We ran r2SCAN on ordered Mg$_3$Pd$_4$Sb$_{0.5}$As$_{0.5}$ (space group P2/m) ((001) in-plane biaxial strain of +1%) and found that its longest distance from As to its first shell of neighbours is 2.755 Å and its strain normal to the (001) plane is -0.691 %.

When Al$_3$B$_4$N$_6$As (space group R3m) ((0001) in-plane biaxial strain of +1.6%) is calculated with r2SCAN (remark: doubtful: a label or description may not fit the structure that was computed), the longest distance from As to its first shell of neighbours is 1.952 Å.

We ran HSE06 on ordered In$_{0.5}$Ga$_{0.5}$B$_2$As$_3$ (space group Cm) (uniaxial strain ∥ [001]: -1%) and found that its longest distance from As to its first shell of neighbours is 2.158 Å and its mean transverse strain is 0.236 %.

When Ru2As3P (space group Pm) (-2.4% biaxial strain in the (001) plane) is calculated with HSE06, the longest distance from As to its first shell of neighbours is 2.485 Å and the strain normal to the (001) plane is 0.956 %.

When anorpiment (As$_2$S$_3$) (space group P-1) (under 2 GPa pressure) is calculated with r2SCAN+D3(BJ), the longest distance from As to its first shell of neighbours is 2.277 Å and the change in volume is -8.649 %.

We ran r2SCAN on Ga2Al4N3As3 (space group Cm) (+1% uniaxial strain along [010]) and found that its longest distance from As to its first shell of neighbours is 2.485 Å and its mean transverse strain is -0.302 %.

When Nb2AsP (space group Cm) (-1.5% uniaxial strain along [001]) is calculated with r2SCAN, the longest distance from As to its first shell of neighbours is 2.622 Å and the mean transverse strain is 0.485 %.

We ran HSE06 on In$_3$AsS$_3$ (space group Cm) ((010) in-plane biaxial strain of -1.5%) and found that its longest distance from As to its first shell of neighbours is 2.611 Å and its strain normal to the (010) plane is 0.587 %.

When Pd$_2$SrAsP$_3$ (space group Imm2) ((010) in-plane biaxial strain of -1.6%) is calculated with r2SCAN, the longest distance from As to its first shell of neighbours is 2.479 Å and the strain normal to the (010) plane is 0.982 %.

When ordered Ga$_{0.5}$Al$_{0.5}$P$_{0.625}$As$_{0.375}$ (space group Pmm2) (under 2 GPa pressure) is calculated with r2SCAN, the longest distance from As to its first shell of neighbours is 2.422 Å and the change in volume is -2.265 %.

When WAs$_2$ (space group C2/m) ((001) in-plane biaxial strain of +2.4%) is calculated with r2SCAN, the longest distance from As to its first shell of neighbours is 3.020 Å and the strain normal to the (001) plane is -1.579 %.

We ran HSE06 on B$_6$As$_5$Sb (space group Pm) ((100) in-plane biaxial strain of -1%) and found that its longest distance from As to its first shell of neighbours is 2.113 Å and its strain normal to the (100) plane is 0.320 %.

We ran r2SCAN+D3(BJ) on NiZrAs (space group Cmcm) ((001) in-plane biaxial strain of -1.6%) and found that its longest distance from As to its first shell of neighbours is 2.204 Å and its strain normal to the (001) plane is 2.346 %.

When Al$_2$InAs$_3$ (space group Imm2) is calculated with PBEsol, the longest distance from As to its first shell of neighbours is 2.636 Å.

We ran HSE06 on In3Al2Sb3As2 (space group Cm) (at 1 GPa) and found that its longest distance from As to its first shell of neighbours is 2.647 Å and its change in volume is -1.772 %.

We ran r2SCAN on B$_5$N$_3$As$_2$ (space group Cm) ((001) in-plane biaxial strain of +2%) and found that its longest distance from As to its first shell of neighbours is 2.056 Å and its strain normal to the (001) plane is -0.745 %.

We ran r2SCAN on Ga7N3As3Sb (space group Imm2) (+1% uniaxial strain along [100]) and found that its longest distance from As to its first shell of neighbours is 2.394 Å and its mean transverse strain is -0.257 %.

We ran r2SCAN on ordered Sc$_3$As$_2$Te$_{0.5}$S$_{0.5}$ (space group C2/m) (uniaxial strain ∥ [001]: +1%) and found that its longest distance from As to its first shell of neighbours is 2.772 Å and its mean transverse strain is -0.241 %.

When Ga$_7$P$_2$As$_3$Sb$_2$ (space group Cm) (under 0.5 GPa pressure) is calculated with r2SCAN, the longest distance from As to its first shell of neighbours is 2.480 Å and the change in volume is -0.755 %.